With r2SCAN+rVV10, we obtain for GeF4 (I-43m) a net magnetic moment of 0.00 μB/atom.
With r2SCAN+rVV10, we obtain for the Na(110)/Sc3InN(110) interface a work of separation of 0.953 J/m², a shortest distance across of 2.63 Å and a contact potential of 0.0190 eV.
Calculations on Fm-3m Ir(110) on F-43m SiC(110) with r2SCAN+rVV10 with HSE06 band edges (remark: this method failed a lab check: a barrier's change between two metals on one substrate) yield an electron barrier of 0.875 eV and a hole barrier of 1.35 eV. When Ir on SiC (4H) is measured, the Schottky barrier for electrons is 1.35 eV (film, n-type epilayer, C-V).
Calculations on an In0.1875Al0.75Ga0.0625As/AlAs heterostructure, strained to In0.1875Al0.75Ga0.0625As (001) with HSE06 with spin–orbit coupling yield an electron barrier from the first layer into the second of -0.169 eV, a hole barrier from the first layer into the second of 0.104 eV, a calculated first layer's gap of 1.94 eV and a calculated second layer's gap of 1.88 eV.